First-principles data

Hf$_2$TaS$_2$Se$_4$, two-dimensional (2D) nanosheet, under an in-plane biaxial strain of +1.5% / DFT-r2SCAN / density of states within about 0.2 eV of the Fermi level: 0.325 states/eV per atom
Co$_3$Pt$_2$Si$_{10}$ (I4/mmm, No. 139) / SCAN / density of states within about 0.4 eV of the Fermi level: 0.219 states/eV per atom
ScBi$_2$GaO$_6$ (R-3, No. 148), -3% biaxial strain in (0001), no Poisson relaxation / DFT (LDA) / calculated band gap: 2.14 eV
CdHgSSe (R3m, No. 160), [0001] axis strained uniaxially by -0.5% / DFT-PBE / volume: 28.3 Å³/atom
Pb$_2$BiTaO$_6$ (Amm2, No. 38), (001) plane strained biaxially by +1% / DFT-PBEsol / hole mass (harmonic mean over directions): 0.581 m_e / energy relative to the unstrained cell: 1.256 meV/atom / mean in-plane stress, positive in tension: 1.263 GPa
Sc$_2$In$_2$GaN$_5$ (R3m, No. 160), [0001] axis strained uniaxially by +3% / DFT-PBEsol / electron effective mass: 0.34 m_e
BaO (P6$_3$/mmc, No. 194) / TPSS (remark: doubtful: it includes the strain energy of another functional's geometry) / energy relative to the rocksalt structure: 16.90 meV/atom
FeCu (P4/mmm) / EAM (force field) (remark: doubtful: it relaxed to a cell whose proportions differ from the given one's by over 8%; without LO-TO splitting) / highest zone-center phonon: 277 cm-1
Si$_2$CGe (P-6m2, No. 187), at 2 GPa / rev-vdW-DF2 / calculated band gap: 0.00 eV
IrCoSi2 (P21), +0.5% biaxial strain in the (001) plane / DFT-PBEsol / energy relative to the unstrained cell: 0.569 meV/atom / mean in-plane stress, positive in tension: 1.569 GPa
Nb$_3$V$_2$N$_5$ (Amm2, No. 38), (100) plane strained biaxially by -1% / PET-OMat-S (machine-learned potential) / energy relative to the unstrained cell: 4.476 meV/atom / mean in-plane stress, positive in tension: -7.291 GPa
La$_2$ScGaO$_6$ (P4/mmm, No. 123) / DFT-PBE / formation energy: -2.98 eV/atom